{"compound": "ordered MoS1.5Se0.5", "space_group": "Pmc2_1", "method": "MACE-MPA-0+D3(BJ) (machine-learned potential)", "formation energy per atom [eV atom⁻¹]": -0.91}
{"compound": "Ga2NAs", "space_group": "P-4m2", "system": "+3.38% shear strain between [100] and [001]", "method": "revPBE", "E(ε) − E(0) [meV per atom]": 3.788, "shear stress [GPa]": 2.031}